Calculated properties

Task: estimate the ωB97M-V/SMD//B3LYP-D4 result for the first transition state in the aqueous cleavage of the B-O bond of B(OH)F-OSi(OH)3 (a cluster model of borosilicate glass) by HF with H3PO4 (3 further explicit waters, etchant at 1 mol/L, its parts already together, associative path; at this point: B-F forms and H transfer).
Answer: Wiberg bond order between the central B and the leaving O 0.95, intrinsic atomic orbital (IAO) charge on the B center 1.03 e, partial charge on the leaving oxygen from intrinsic atomic orbital analysis -0.88 e and WBI of the forming B–F bond 0.20